orthorhombic MnCrO4 (manganese chromate) [Cmcm, No. 63] was studied in r2SCAN+U, where its theoretical density equals 3.74 g/cm³ and its energy relative to competing phases equals 68 meV atom⁻¹.
Within r2SCAN meta-GGA, orthorhombic CaGe6N8 [Imm2, No. 44] is found to have a theoretical density of 4.78 g/cm³, an energy relative to competing phases of 44 meV atom⁻¹ and an atomisation energy per atom of 4.53 eV/atom.
Ge(TeO3)2 [P21/c] was studied in r2SCAN meta-GGA, where its theoretical density equals 5.10 g/cm³, its energy relative to competing phases equals -13 meV atom⁻¹ and its atomisation energy per atom equals 4.14 eV/atom.
Within r2SCAN+rVV10, rhombohedral Pb2PoTe [R-3m, No. 166] is found to have a theoretical density of 8.86 g/cm³, an energy relative to competing phases of 3 meV atom⁻¹ and an atomisation energy per atom of 3.20 eV/atom.
Within r2SCAN meta-GGA, cubic Cd2Ge3O8 [P4_332, No. 212] is found to have a theoretical density of 6.01 g/cm³, an energy relative to competing phases of 35 meV atom⁻¹ and an atomisation energy per atom of 4.46 eV/atom.
Within r2SCAN+rVV10, tetragonal SO2F2 (sulfuryl fluoride) [P4_12_12, No. 92] is found to have a theoretical density of 2.40 g/cm³, an energy relative to competing phases of -81 meV atom⁻¹ and an atomisation energy per atom of 3.74 eV/atom.
Sr9Sn3N2 [P-3m1] was studied in r2SCAN meta-GGA, where its theoretical density equals 4.45 g/cm³, its energy relative to competing phases equals -21 meV atom⁻¹, its atomisation energy per atom equals 3.33 eV/atom and its electronic density of states at the Fermi level N(EF) equals 0.49 per eV per atom.
Within DFT (PBEsol), orthorhombic Rb3Au4 [Cmcm, No. 63] is found to have a theoretical density of 8.18 g/cm³, an energy relative to competing phases of 18 meV atom⁻¹ and an electronic density of states at the Fermi level N(EF) of 0.25 per eV per atom.
CuIn2PS2 [I-4m2] was studied in r2SCAN meta-GGA, where its theoretical density equals 4.73 g/cm³, its energy relative to competing phases equals 16 meV atom⁻¹ and its atomisation energy per atom equals 3.53 eV/atom.
Tl2O3 [Ia-3] was studied in r2SCAN+rVV10, where its theoretical density equals 10.29 g/cm³, its energy relative to competing phases equals -237 meV atom⁻¹ and its atomisation energy per atom equals 3.49 eV/atom. Experimentally, Tl2O3 (Ia-3) has a density of 10.11 g/cm³ and a cohesive energy of 3.12 eV per atom (heats of formation).
monoclinic BaSr2OsO6(O2) [P2/m, No. 10] was studied in r2SCAN meta-GGA, where its theoretical density equals 6.32 g/cm³, its energy relative to competing phases equals 9 meV atom⁻¹ and its atomisation energy per atom equals 5.14 eV/atom.
Within optB86b-vdW, SrNH [Pnma] is found to have a theoretical density of 4.15 g/cm³ and an energy relative to competing phases of -106 meV atom⁻¹.
Within revTPSS, tetragonal TcIr4 [I4/m, No. 87] is found to have a theoretical density of 20.60 g/cm³ and an electronic density of states at the Fermi level N(EF) of 0.84 per eV per atom.
orthorhombic BaTm2NiO5 [Immm, No. 71] was studied in r2SCAN+U, where its theoretical density equals 8.58 g/cm³ and its energy relative to competing phases equals 17 meV atom⁻¹.
Within r2SCAN meta-GGA, MnBO3 [C2/c] is found to have a theoretical density of 4.17 g/cm³, an energy relative to competing phases of 8 meV atom⁻¹ and an atomisation energy per atom of 5.91 eV/atom.
orthorhombic Nd3BiO4Cl4 [Pmm2, No. 25] was studied in HSE06 hybrid DFT, where its theoretical density equals 6.26 g/cm³ and its energy relative to competing phases equals -10 meV atom⁻¹.
Within r2SCAN meta-GGA, CaTeO4 [Pbcn] is found to have a theoretical density of 4.65 g/cm³, an energy relative to competing phases of -50 meV atom⁻¹ and an atomisation energy per atom of 4.59 eV/atom.
orthorhombic AgInSeS [I2_12_12_1, No. 24] was studied in r2SCAN meta-GGA, where its theoretical density equals 5.28 g/cm³, its energy relative to competing phases equals 2 meV atom⁻¹ and its atomisation energy per atom equals 3.24 eV/atom.
trigonal BaMg2P2 [P-3m1, No. 164] was studied in r2SCAN meta-GGA, where its theoretical density equals 3.28 g/cm³, its energy relative to competing phases equals -116 meV atom⁻¹ and its atomisation energy per atom equals 3.58 eV/atom.
cubic CdZn3Se4 [P-43m, No. 215] was studied in r2SCAN meta-GGA, where its theoretical density equals 5.36 g/cm³, its energy relative to competing phases equals 14 meV atom⁻¹ and its atomisation energy per atom equals 2.76 eV/atom.
Within DFT (PBEsol), rhombohedral Ba2PtAl [R3m, No. 160] is found to have a theoretical density of 5.65 g/cm³, an energy relative to competing phases of 45 meV atom⁻¹ and an electronic density of states at the Fermi level N(EF) of 1.12 per eV per atom.
Within optB86b-vdW, 2H-niobium diselenide is found to have a theoretical density of 6.46 g/cm³, an energy relative to competing phases of -35 meV atom⁻¹ and an electronic density of states at the Fermi level N(EF) of 0.94 per eV per atom. Experiment gives it a density of 6.3 g/cm³ (hexagonal, 298 K).
Within r2SCAN+rVV10, tetragonal Ca4MnTe5 [I-4, No. 82] is found to have a theoretical density of 3.47 g/cm³, an energy relative to competing phases of 287 meV atom⁻¹ and an atomisation energy per atom of 3.85 eV/atom.
monoclinic Ga2AlTe3 [C2/m, No. 12] was studied in r2SCAN+D4, where its theoretical density equals 4.88 g/cm³ and its energy relative to competing phases equals 0 meV atom⁻¹.
Within r2SCAN meta-GGA, tetragonal Cs3OsO4 [I4/mmm, No. 139] is found to have a theoretical density of 5.85 g/cm³, an energy relative to competing phases of -12 meV atom⁻¹ and an atomisation energy per atom of 4.19 eV/atom.
Within r2SCAN+rVV10, K2TeOF4 [C2/c] is found to have a theoretical density of 3.60 g/cm³ and an atomisation energy per atom of 3.84 eV/atom.
RhZn6 [Cmmm] was studied in vdW-DF-cx, where its theoretical density equals 8.01 g/cm³, its energy relative to competing phases equals 52 meV atom⁻¹ and its electronic density of states at the Fermi level N(EF) equals 0.35 per eV per atom.
Within r2SCAN meta-GGA, Pd2Te [Cmc21] is found to have a theoretical density of 10.14 g/cm³, an energy relative to competing phases of 63 meV atom⁻¹, an atomisation energy per atom of 3.77 eV/atom and an electronic density of states at the Fermi level N(EF) of 0.48 per eV per atom.
Zn2GeS4 [I-4] was studied in r2SCAN meta-GGA, where its theoretical density equals 3.80 g/cm³, its energy relative to competing phases equals 19 meV atom⁻¹ and its atomisation energy per atom equals 3.36 eV/atom.
rock-salt titanium nitride [Fm-3m, No. 225] was studied in r2SCAN meta-GGA, where its theoretical density equals 5.42 g/cm³, its energy relative to competing phases equals -67 meV atom⁻¹, its atomisation energy per atom equals 6.68 eV/atom and its electronic density of states at the Fermi level N(EF) equals 0.41 per eV per atom. Experimentally, TiN (Fm-3m) has a density of 5.43 g/cm³ (theoretical (fully dense) value) and a cohesive energy of 6.7 eV per atom (rock-salt).
Within r2SCAN+rVV10, tetragonal CdBeTe2 [P-4m2, No. 115] is found to have a theoretical density of 5.57 g/cm³, an energy relative to competing phases of 57 meV atom⁻¹ and an atomisation energy per atom of 2.99 eV/atom.
Within optB86b-vdW, hexagonal SrIn2 [P6_3/mmc, No. 194] is found to have a theoretical density of 6.01 g/cm³, an energy relative to competing phases of -81 meV atom⁻¹ and an electronic density of states at the Fermi level N(EF) of 0.16 per eV per atom.